Calculated properties

| Compound | System | Theory | Remark | net Bader charge of the rhodium atom in the ground state [e] | q_Bader(Rh) with the core hole (hole charge included) [e] |
|---|---|---|---|---|---|
| adsorbate-free Rh(111) | surface Rh atom (bonded to 9 Rh, and to C of the adsorbate; 0.1 Å above the adsorbate-free surface's top heavy atom) beside reacted ZnEt2 (split into C2H5Zn (on Rh) and C2H5 (on Rh)), adsorbate coverage of 1.01 per nm² | r2SCAN on r2SCAN+rVV10 geometries | other products may be lower | 0.06 | -0.07 |